[HSE06] Sr4Hf3O10 (space group No. 64): calculated smallest direct gap = 5.79 eV, calculated band gap with SOC = 5.75 eV, calculated minimum direct band gap with spin-orbit coupling = 5.77 eV
[HSE06] CsBeCrSe3 (space group No. 63): calculated smallest direct gap = 1.74 eV
[HSE06] La4Zn3O9 (space group No. 62): calculated smallest direct gap = 3.43 eV, calculated band gap with SOC = 3.43 eV
[HSE06] LiAg2NpS4 (space group No. 10): calculated smallest direct gap = 0.27 eV
[HSE06] TlNpVBr6 (space group No. 163): calculated smallest direct gap = 3.68 eV
[HSE06] RbPrTe4 (space group P4/nbm) (remark: 4f levels left out): calculated smallest direct gap = 1.57 eV, calculated band gap with SOC = 0.76 eV, calculated minimum direct band gap with spin-orbit coupling = 1.51 eV
[HSE06] Rb2TlRhCl6 (space group No. 225): calculated smallest direct gap = 2.44 eV, calculated band gap with SOC = 2.31 eV, calculated minimum direct band gap with spin-orbit coupling = 2.31 eV
[HSE06] Ag3IrF8 (space group C2): calculated smallest direct gap = 0.38 eV